Computed values

We ran r²SCAN+rVV10 on the (0 0 1) surface of Ti5O2 [C2/c] (5.4 Å film) and found that its DOS near E_F (about ±0.2 eV) is 0.855 states/eV per atom.
When neutral Pt_{Ga} (5-fold site) in La2Pt4ZnGa3 [P-4m2] (30-atom cell) is calculated with r²SCAN, the average outward displacement of the defect's nearest neighbors is 0.069 Å and the max. displacement of host atoms is 0.530 Å.
When neutral Cl_{i} in RbLiCl2 [P4/nmm] (32-atom cell) is calculated with r²SCAN (remark: doubtful: the result may have an error that comes from the set-up or the analysis), the max. displacement of host atoms is 2.392 Å.
When a neutral Y-on-Au antisite in YAuAgAl [F-43m] (32-atom cell) is calculated with GGA-PBEsol, the DOS near E_F (about ±0.4 eV) is 0.405 states/eV per atom.
We ran revTPSS on TiGe2O6 [C222] (remark: doubtful) and found that its hole effective mass m_h* harmonically averaged over directions is 3.391 m_e.
We ran HSE12s on neutral V_{Ti} (site 1 of 2) in HfTi3Si4 [Pmc21] (32-atom cell) and found that its DOS near E_F (about ±0.4 eV) is 0.353 states/eV per atom.
We ran r²SCAN on the (0 0 1) surface of LaFeF6 [Fm-3m] (12.8 Å film) and found that its net magnetization is 0.62 μB/atom.
When the (1 0 0) surface of In8Sn3 [C2/m] (5.1 Å film) is calculated with HSE06, the calculated bandgap is 0.00 eV.
When neutral Ni_{Ir} (8-fold site) in Ir2PtNiAl4 [P4mm] (32-atom cell) is calculated with GAM, the DOS near E_F (about ±0.4 eV) is 0.341 states/eV per atom.
When Cu2LaSbO2SSe [Imm2] is calculated with SevenNet-l3i5+D3(BJ) (machine-learned potential), the G_H is 35.36 GPa, the VRH-averaged elastic modulus E is 93.37 GPa, the highest Gamma-point phonon wavenumber of the calculated cell is 534.9 cm^-1, the enthalpy of mixing ΔH_mix from the P4mm end members Cu2Sb2O2SSe and Cu2La2O2SSe is -35.37 meV atom⁻¹, the Poisson's ratio (Hill) is 0.320 and the longitudinal wave velocity of the polycrystalline aggregate is 4.439 km/s.
We ran r²SCAN on a neutral Zn vacancy (site 5 of 5) in CdZn7Se2Te6 [Pmm2] (32-atom cell) and found that its average outward displacement of the defect's nearest neighbors is -0.091 Å and its max. displacement of host atoms is 0.163 Å.
We ran SevenNet-0 (machine-learned potential) on Mg4Pt2GaGe [P-6m2] and found that its bulk modulus K is 92 GPa.